DFT results

When tetrakis(dimethylamido)titanium adsorbed on a full inhibitor layer of aniline (bound by aniline → C6H6N* + ½ H2; 1.9 per nm²), less one molecule per cell, on bare Ru(0001) (1.57 nm² cell, gas at 10 Pa) is calculated with transition-state theory on r²SCAN+rVV10 (remark: not checked against measurements; with estimated vibrations), the log10 of the equilibrium site occupancy (fraction of sites) by the intact molecule at 250 °C, neglecting reactions is 0.0.

When a C atom (bonded to 2 C and N, and to Ir of the surface) of intact adsorbed aniline on O-covered Ir(111) (0.25 ML, fcc sites, 2×2) (coverage 0.98 per nm²) is calculated with r²SCAN ΔSCF on r²SCAN+rVV10 geometries (remark: not checked against measurements; a bond of the surface opens), the core-level C 1s binding-energy shift (relative to C bonded to N and 2 C in gaseous aniline, after adding the adsorbate-free surface's work function) is 0.11 eV, the initial-state part of the C 1s shift (relative to C bonded to N and 2 C in gaseous aniline, after adding the adsorbate-free surface's work function) is 3.11 eV and the final-state (screening) part of the C 1s shift (relative to C bonded to N and 2 C in gaseous aniline, after adding the adsorbate-free surface's work function) is -3.00 eV.